Calculated properties

InSbS2 (R-3m) | r2SCAN+rVV10 | color coordinate L*: 72 | CIE 1976 a* coordinate: -4 | CIE b*: 6 | CIELAB chroma C*: 7